Simulation summary

BeB<sub>2</sub>S<sub>4</sub> [P-42m]
functional: HSEsol
E<sub>form</sub>: -0.64 eV per atom

MgSn<sub>4</sub>S<sub>8</sub> [F-43m]
functional: r2SCAN
E<sub>form</sub>: -0.58 eV per atom

CsMn<sub>2</sub>GaO<sub>6</sub> [Cmcm]
functional: r2SCAN+U
E<sub>form</sub>: -2.02 eV per atom

RbYbBr3 [Pnma]
functional: r2SCAN
E<sub>form</sub>: -2.15 eV per atom

U3ON2S3 [Pmmn]
functional: r2SCAN+rVV10
E<sub>form</sub>: -2.11 eV per atom

CsCdAuS<sub>2</sub> [Cmme]
functional: r2SCAN+rVV10
E<sub>form</sub>: -0.88 eV per atom

NiMnO2(OH)2 [P-3m1]
functional: r2SCAN+rVV10
E<sub>form</sub>: -1.47 eV per atom

CsNbI<sub>4</sub>Cl<sub>2</sub> [I-4m2]
functional: HSEsol
E<sub>form</sub>: -1.07 eV per atom

La<sub>2</sub>O<sub>2</sub>Se [Amm2]
functional: PBE
E<sub>form</sub>: -2.59 eV per atom

Ti<sub>2</sub>O<sub>3</sub>(SO<sub>4</sub>) [Fdd2]
functional: r2SCAN
E<sub>form</sub>: -2.49 eV per atom

CaS<sub>2</sub>O<sub>7</sub> [P2<sub>1</sub>]
functional: PBE
E<sub>form</sub>: -1.78 eV per atom

Na<sub>3</sub>ScO<sub>3</sub> [C2/m]
functional: r2SCAN
E<sub>form</sub>: -2.17 eV per atom

ordered Hf<sub>0.75</sub>Zr<sub>0.25</sub>O<sub>2</sub> [Pm]
functional: r2SCAN
E<sub>form</sub>: -3.68 eV per atom

CeOsSi [P4/nmm]
functional: r2SCAN
E<sub>form</sub>: -0.70 eV per atom

Ca2FeO3Br [P4/nmm]
functional: r2SCAN+rVV10
E<sub>form</sub>: -2.56 eV per atom

YScSe3 [Pnma]
functional: r2SCAN+rVV10
E<sub>form</sub>: -2.04 eV per atom